First-principles data

Calculations on orthorhombic InAg5Au6 (space group Immm, No. 71) with PET-MAD-S 1.6 (machine-learned potential) yield a bulk modulus B0 of 102 GPa.
Calculations on monoclinic Al2InAs3 (space group Cm, No. 8) with PBEsol yield a CBM effective mass of 0.07 m_0.
Calculations on tetragonal B4CO4 (space group I-4, No. 82) with HISS yield a calculated minimum direct band gap of 8.282 eV.
With LDA, we obtain for monoclinic CoIr2 (100) (space group C2/m, No. 12) (9.3 Å film) a calculated bandgap of 0.00 eV.
With MACE-MPA-0 (machine-learned potential), we obtain for monoclinic Sn4Au2PdCo (space group C2/m, No. 12) a lowest zone-centre optic mode frequency (negative when imaginary) of 49.42 cm-1.
Calculations on tetragonal Cr2As (100) (space group P4/nmm, No. 129) (7.0 Å film) with r2SCAN yield a surface energy σ of 0.41 J/m2.
Calculations on monoclinic Zr2SOH2Br2 (space group Pm, No. 6) with HSE06+D3 yield a CBM effective mass of 1.56 m_0.
Calculations on rhombohedral HgZrS2 (11-20) (space group R-3m, No. 166) (5.4 Å film) with SG4 yield a calculated minimum direct band gap of 0.491 eV.
Calculations on ZnIn2Se2S2 (space group Cmm2) with vdW-DF yield a bulk modulus B0 of 36 GPa.
Calculations on a neutral In vacancy (10-fold site) in Sr2In3 (space group Fdd2) (30-atom cell, In-rich) with TM (remark: doubtful: it includes the strain energy of another functional's geometry) yield an E_form of 1.13 eV.
With HSE06, we obtain for P substituting for As in Cu9SbAs2S12 (space group I-42m) (1 in 4) a D(E) averaged from about 0.4 eV below to about 0.4 eV above EF of 0.004 states/eV per atom.
With HISS, we obtain for neutral C at an interstitial site in tetragonal ZnAgMn (space group P4/nmm, No. 129) (24-atom cell) a D(E) averaged from about 0.4 eV below to about 0.4 eV above EF of 0.283 states/eV per atom, a spin polarisation near the Fermi level of -23.13 %, a net μ_spin per cell of 29.68 μ_B and a maximum local spin moment of 3.998 μ_B.
With PBEsol, we obtain for hexagonal PbCuY (10-10) (space group P63mc, No. 186) (3.9 Å film) a D(E) averaged from about 0.2 eV below to about 0.2 eV above EF of 0.979 states/eV per atom.
Calculations on tetragonal Ni4IrSc5 (101) (space group P4/mmm, No. 123) (9.2 Å film) with HSEsol+SOC yield a calculated bandgap of 0.00 eV.
Calculations on trigonal RuV2 (10-10) (space group P-3m1, No. 164) (10.7 Å film) with HSE12s yield a calculated bandgap of 0.00 eV.
With PBEsol, we obtain for a neutral Si-on-Sn antisite (next to 1 Si and 3 Sn) in Sn2GeSi (space group P63mc) (32-atom cell) a D(E) averaged from about 0.4 eV below to about 0.4 eV above EF of 0.241 states/eV per atom.
Calculations on the neutral Fe self-interstitial in trigonal FeRaTeO6 (space group P312, No. 149) (27-atom cell) with r2SCAN yield a maximum host-atom displacement of 0.326 Å.
Calculations on rhombohedral Co6Ti7 (space group R-3m, No. 166) with HSE06 yield a D(E) averaged from about 0.4 eV below to about 0.4 eV above EF of 0.719 states/eV per atom.
With r²SCAN+D3(BJ)-ATM+SOC, we obtain for an atomically thin sheet of monoclinic SnZrHf2S8 (space group C2/m, No. 12) (1 layer) a reciprocal of the direction-averaged inverse hole effective mass of 0.369 m_0.
With r²SCAN+SOC, we obtain for tetragonal SnAlS2 (100) (space group I4/mcm, No. 140) (15.6 Å film) a calculated bandgap of 0.00 eV.
Calculations on a P-on-Se substitution (site 3 of 3) in rhombohedral SnPb4S2Se3 (space group R3m, No. 160) (1 in 12) with HSE06 yield a calculated largest energy gap near the Fermi level of 0.401 eV and a calculated highest occupied to lowest unoccupied eigenvalue gap of 0.000 eV.
Calculations on trigonal TiP2O6F2 (space group P-3m1, No. 164) with SevenNet-l3i5+D3(BJ) (machine-learned potential) yield an enthalpy of formation of -2.60 eV/atom.
Calculations on the (11-20) surface of RbCrVCl6 (space group P312) (9.3 Å film) with HSE12s yield a net magnetization of 0.67 μ_B/atom.
Calculations on rhombohedral BiGaTe2 (10-10) (space group R-3m, No. 166) (7.6 Å film) with HISS yield a conduction band minimum below the vacuum level of 4.22 eV.